DFT results

Q: What does r2SCAN+rVV10 give for Cl substituting for S (Cl_S) in Ge4Se3S (P-1, no. 2) (ordered phase of the alloy)?
A: The Bader charge of the Cl atom in charge state +1 is -0.61 e.

Q: What does DLPNO-CCSD(T)/CBS//B3LYP-D4 plus ωB97M-V/SMD solvation give for the solution-phase reaction HCl + Ga(OH)2(NH2)(H2O) → NH3 + GaCl(OH)2(H2O) (solvent: water) (1 M undissociated species in pure water, implicit solvent only) (remark: checked against only a few measurements)?
A: The Δ_rG(25 °C) is -22.3 kJ/mol.

Q: What does ωB97M-V/SMD//B3LYP-D4 give for the first intermediate in the aqueous cleavage of the Si-O bond of Si(OSiH3)(OH)2-OSiH3 (a cluster model of SiO2) by acetic acid (3 further explicit waters, etchant at 1 mol/L, associative path; at this point: adduct)?
A: The Si–O(leaving group) Wiberg bond index is 0.54, the partial charge on the central Si from IAO population analysis is 1.86 e and the intrinsic atomic orbital (IAO) charge of the departing oxygen is -0.98 e.

Q: What does r2SCAN meta-GGA give for diffusion of interstitial Cl in Mo (Im-3m, no. 229) (at the highest-energy saddle point for 3D diffusion, Cl coordinated by 5 Mo)?
A: The minimum Cl-Mo distance is 2.14 angstrom, the distance from Cl to the nearest ideal Mo lattice site is 1.67 angstrom and the Cl jump distance is 1.12 angstrom.

Q: What does r2SCAN-D4//ωB97X-D3(BJ) give for InCl3⁻ formation from gaseous InCl3(CO) by electron-induced dipolar dissociation with loss of CO⁺ (remark: not checked against measurements)?
A: The thermochemical threshold E_th(0 K) is 11.67 eV.

Task: estimate the scalar-relativistic ωB97M-V result for an isolated pair of neutral V and Rh atoms (lowest electronic state found, spin-unrestricted) (remark: unlike r2SCAN's).
Answer: 2M_S at R = 0.6 Å 2

Q: What does r2SCAN meta-GGA give for the Cu interstitial (Cu_i) in zincblende BP?
A: The Bader charge of the Cu atom in charge state +1 is 0.45 e.

Q: What does B2GP-PLYP-D3(BJ)//ωB97X-D3(BJ) give for the gas-phase dissociative electron attachment e⁻ + WCl3Br → WCl3⁻ + Br (remark: not checked against measurements)?
A: The thermochemical threshold E_th(0 K) is 1.62 eV.

Task: estimate the r2SCAN+rVV10 result for the band of the antisymmetric Mo-Cl stretch of Cl bonded to Mo (one mode per cell) at the reacting site after the step O-MoCl4* + H2O + H2O → O-MoCl3(OH)* + HCl + H2O (earlier: MoCl5 binds at O-H and loses Cl as HCl) on α-cristobalite SiO2(101) surface with 4.9 single silanol groups per nm² (cell area 1.6 nm²) (remark: the product may have lower forms).
Answer: mean bond length ⟨r⟩ of the stretching bonds 2.312 angstrom and Cartesian interatomic force constant along the bond 9.9 eV/Å²

Task: estimate the HSE06 on r2SCAN geometries result for an O atom (bonded to 3 Ga; 3.84 Å from the defect) at an O vacancy (charge 0; the missing O was bonded to 3 Ga; nearest metals Ga at 1.5 Å, Ga at 1.6 Å, Ga at 2.5 Å, Ga at 3.3 Å and Ga at 3.3 Å) in amorphous Ga2O3 (remark: such values missed their lab check; a learned potential made the glass).
Answer: ¹⁷O quadrupolar coupling constant C_Q 6.25 MHz

Q: What does PBE0-D3(BJ)//ωB97X-D3(BJ) give for the gas-phase dissociative electron attachment e⁻ + AlMe2(StBu) → AlMe(StBu) + CH3⁻ (remark: not checked against measurements)?
A: The thermochemical threshold E_th(0 K) is 3.38 eV.

Task: estimate the transition-state theory on PBE0-D3(BJ) result for the gas-phase reaction VF4 + H2O → VF3(OH) + HF (remark: not checked against measurements; the saddle lies below the separated products; the barrier from the reactants' complex may be much higher).
Answer: log10 of the pseudo-first-order rate constant in s⁻¹ at 100 Pa of co-reactant and 200 °C 0.1, log10 of the pseudo-first-order rate constant in s⁻¹ at 100 Pa of co-reactant and 300 °C 0.6 and log10 of the pseudo-first-order rate constant in s⁻¹ at 100 Pa of co-reactant and 400 °C 0.9

Task: estimate the r2SCAN-D4//ωB97X-D3(BJ) result for the gas-phase ligand exchange Ti(N(CH3)2)4 + Al(CH3)3 → Ti(N(CH3)2)3(CH3) + Al(N(CH3)2)(CH3)2 (remark: not checked against measurements; the saddle lies below the separated products).
Answer: enthalpic barrier at 298 K from infinitely separated reactants along the singlet reaction path 1.3 kJ/mol

Q: What does r2SCAN+rVV10 give for SiH(NMe2)3 adsorbed on β-Si3N4(0001) with 6.0 F and 6.0 NH per nm² (molecular adsorption, coverage 0.67 nm⁻²) (remark: not checked against measurements)?
A: The binding energy to the surface (negative if bound) is -0.72 eV.

Q: What does r2SCAN meta-GGA give for S substituting for Al at the coincidence interface of Al3Sc(111) with Si-terminated 3C-SiC(111) (one solute atom per 1.16 nm², matched at 4:13 surface cells, rotated by 13.9°, SiC strained by 4.1% and 4.1%) (remark: this method missed its lab check; an idealized interface, with no sites tried inside the SiC; the conductor would break within itself first; includes a transfer of charge that parted faces wouldn't have)?
A: The Rice-Wang change in cleavage work per impurity atom (negative when embrittling), impurity left on the SiC side of the cleaved interface is 0.25 eV and the segregation-induced change in W_sep per unit area (solute staying on the SiC fracture surface) is 0.03 J m⁻².

Q: What does r2SCAN ΔSCF on r2SCAN+rVV10 geometries give for an O atom (bonded to C) of intact adsorbed CO on Ru(0001), with a full layer of H in fcc hollows (coverage 0.99 per nm²) (remark: not checked against measurements)?
A: The O 1s binding energy plus the adsorbate-free surface's work function minus the 1s binding energy of O bonded to C in gaseous CO is -5.25 eV, the initial-state contribution to the O 1s core-level shift relative to O bonded to C in gas-phase CO, with the work function of the adsorbate-free surface added is -0.59 eV and the O 1s core-level shift minus its initial-state part, both relative to O bonded to C in gas-phase CO and with the adsorbate-free surface work function added is -4.66 eV.